monoclinic La2LuYO6 (lanthanum lutetium yttrium oxide) (Pm, no. 6); HSE03; calculated energy gap: 5.23 eV
tetragonal Ba2PbZrO6 (barium lead zirconium oxide) (P4/mmm, no. 123); r2SCAN+rVV10 (remark: doubtful); orientationally averaged effective hole mass (harmonic average): 1.227 m_e
Sn4GeSi3 (Pm), -2% uniaxial strain along [010]; PET-OMAD-S (machine-learned potential); E(ε) − E(0): 2.279 meV per atom; applied uniaxial stress (σ > 0 for tension): -1.333 GPa
C15 CaIr2; r²SCAN; cell volume per atom: 17.9 Å³ per atom
orthorhombic In3P2As (Imm2, no. 44); MACE-MPA-0 (machine-learned potential); modulus of rigidity (Hill average): 26.15 GPa; E_VRH: 69.03 GPa; Poisson's ratio from the Hill-averaged bulk and shear moduli: 0.320; empirical Vickers hardness estimate: 3.948 GPa; longitudinal sound velocity vl (polycrystalline): 4.521 km/s; isotropic aggregate VS: 2.326 km/s
trigonal CdPbSeTe (P3m1, no. 156); GGA-PBEsol (remark: doubtful); average electron effective mass: 0.34 m_e
monoclinic Hg2ZnTe3 (mercury zinc telluride) (C2, no. 5), biaxial ε∥ = +1%, (100) plane; GGA-PBEsol (remark: without LO-TO splitting); highest optical phonon frequency at Γ: 195 cm^-1
Na3As-type Na3Sb, lattice fixed to that of Na3Bi; PET-OMat-S (machine-learned potential); bulk modulus K: 14 GPa
trigonal Pb2Ge5Si5 (P3m1, no. 156); PET-OMat-S (machine-learned potential); bulk modulus K: 56 GPa
alpha-KHF2, +1.5% [100] uniaxial strain, lateral dimensions fixed; GGA-PBEsol; calculated minimum direct band gap: 6.812 eV
GeSb2S2Te2, sheet; rVV10; a-axis lattice constant: 4.111 angstrom; average nearest-neighbor distance ⟨dNN⟩: 2.834 angstrom; thickness t measured between outermost atomic centres: 10.95 angstrom; minimum distance from Sb to its nearest neighbors: 2.724 angstrom; d_max from Sb to its first coordination shell: 3.205 angstrom
η-Cu2In (P63/mmc); PW91; electronic density of states near the Fermi level (within about 0.2 eV): 0.180 states/eV per atom